Within ωB97X-D3(BJ), the gas-phase formation of Sn(CH3S)Cl and HCl from SnCl2 and CH3SH by protonolysis is found to have a Sn–S internuclear separation for the new bond in the first-listed product of 2.38 angstrom, a MBO of the newly formed Sn–S bond in product 1 of 1.17, a Sn Hirshfeld charge (first product) of 0.38 e, a length of the new hydrogen–chlorine bond in the second reaction product of 1.28 angstrom and a H–Cl Mayer bond order in the second product (new bond) of 0.99.